formula; method; remark; result
grain boundary diffusion of C along the Σ5 (310)[001] symmetric tilt grain boundary in fcc Ir; RPBE; the same calculation in r2SCAN missed its lab check; "diffusion barrier of interstitial C along [001] 0.70 eV; diffusion barrier of interstitial C along [1-30] 0.96 eV"
C grain boundary diffusion along the Σ9 (221)[1-10] symmetric tilt boundary in fcc Au; RPBE; the same calculation in r2SCAN missed its lab check; "diffusion barrier of interstitial C along [1-10] 0.45 eV; diffusion barrier of interstitial C along [11-4] 0.61 eV"